Calculated properties

- CaMg3 (P63/mmc), (10-11) surface, 15.7 Å film: HISS work function 3.49 eV
- tantalum carbosulfide (Ta2CS2), neutral missing sulfur atom (v_S) in a sheet, supercell of 35 atoms: r2SCAN+SOC (remark: doubtful) work function 5.46 eV
- Sc3Ru2Ir (P4/mmm, no. 123), (1 1 0) facet, 4.5 Å slab: PBEsol density of states within about 0.2 eV of the Fermi level 1.105 states/eV per atom
- Y6ZnTe2 (P-62m, no. 189): r2SCAN density of states within about 0.4 eV of the Fermi level 1.167 states/eV per atom
- TiV5 (C2/m), (110) surface, 3.6 Å film: HSEsol work function 4.05 eV
- MnSbTe (P3m1, no. 156), 2D form, 2L: r2SCAN+rVV10 cleavage energy 0.65 J/m2
- potassium tetrafluoroargentate(III) (KAgF4) (I4/mcm, no. 140): LDA calculated gap between filled and empty levels 1.942 eV
- MgPSe3 (R-3, no. 148), 2D form, 3L: r2SCAN+rVV10 mean electron effective mass 0.42 m_e
- dinickel silicide (Ni2Si) (P4/nmm, no. 129), (1 0 0) facet, 8.5 Å slab: HSE03 calculated band gap 0.00 eV; vs measured: bulk Ni2Si (Pnma): band gap = 0 eV (metallic, no gap)
- HfSnS4 (Pmc21, no. 26), 2D form, 2L: rVV10 (remark: doubtful: the gap is so narrow that the bands may be inverted) mean electron effective mass 0.39 m_e
- Tl5Te2Br (I4/mcm, no. 140): DD-r2SCANH calculated widest gap near the Fermi level 0.731 eV, calculated gap between filled and empty levels 0.731 eV
- NpPd2Ge2 (I4/mmm, no. 139), (1 0 0) facet, 8.2 Å slab: HISS spin polarisation near the Fermi level 18.52 %